Computed values

PtTe in R-3m, Au-for-Pt substitution (Au_Pt), 1 in 14 by r²SCAN+rVV10 -> density of states within about 0.4 eV of the Fermi level 0.423 states/eV per atom
MoN in P6_3/mmc, W-for-Mo substitution (W_Mo) (site 1 of 2), 25% W by GGA-PBEsol -> density of states within about 0.4 eV of the Fermi level 0.383 states/eV per atom
WTiSi2 in Imm2 by GGA-PBE -> density of states within about 0.4 eV of the Fermi level 0.439 states/eV per atom
HfTiS2Se2 in P-3m1, neutral Se-on-S antisite, 24-atom cell by PBE+D3(BJ) (remark: doubtful) -> density of states within about 0.4 eV of the Fermi level 0.245 states/eV per atom
TaTi3Si4 in Pmmm, Sn-for-Si substitution (Sn_Si) (site 2 of 2), 25% Sn by GGA-PBEsol -> density of states within about 0.4 eV of the Fermi level 0.617 states/eV per atom
HfPtSe4 in P-3m1, Sb-for-Se substitution (Sb_Se) (next to 3 Pt), 6.25% Sb by vdW-DF -> density of states within about 0.4 eV of the Fermi level 0.281 states/eV per atom
TaWS4 in P-3m1 by PBE+D3(BJ) -> density of states within about 0.4 eV of the Fermi level 0.316 states/eV per atom
MgLa2Ni2 in P4/mbm, neutral La vacancy defect (v_La), 30-atom cell by PW91 -> density of states within about 0.4 eV of the Fermi level 0.737 states/eV per atom
NbWTe4 in P-6m2, neutral Nb vacancy, 24-atom cell by rev-vdW-DF2 -> density of states within about 0.4 eV of the Fermi level 0.346 states/eV per atom
TiNbSiGe in Cm, Ta substituting for Ti, 1 in 8 by GGA-PBEsol -> density of states within about 0.4 eV of the Fermi level 0.537 states/eV per atom
YTaC2 in R-3m, Zr-for-Ta substitution (Zr_Ta), 1 in 7 by LDA -> density of states within about 0.4 eV of the Fermi level 0.203 states/eV per atom
Pd by optB86b-vdW (remark: doubtful) -> density of states within about 0.4 eV of the Fermi level 1.577 states/eV per atom